* FeSeS [P2₁/c, no. 14]: DFT (r2SCAN) electronic contribution to the dielectric constant from r2SCAN 16.99
* AgMgBe₂AlTe₅ [P1, no. 1]: DFT (r2SCAN) electronic contribution to the dielectric constant from r2SCAN 6.89
* CaMg₃Ti₄O₁₂ [R3, no. 146]: DFT (r2SCAN) electronic contribution to the dielectric constant from r2SCAN 4.40
* zircon-type scandium(III) phosphate: DFT (r2SCAN) electronic contribution to the dielectric constant from r2SCAN 3.55
* ScRhO₃ [R3c, no. 161]: DFT (r2SCAN) electronic contribution to the dielectric constant from r2SCAN 8.51
* ZnAl₂SiN₄ [Pmn2₁, no. 31]: DFT (r2SCAN) electronic contribution to the dielectric constant from r2SCAN 4.50
* BeAlAsTe [Pmn2₁, no. 31]: DFT (r2SCAN) electronic contribution to the dielectric constant from r2SCAN 7.62
* KBaBi [F4̄3m, no. 216]: DFT (r2SCAN) electronic contribution to the dielectric constant from r2SCAN 6.06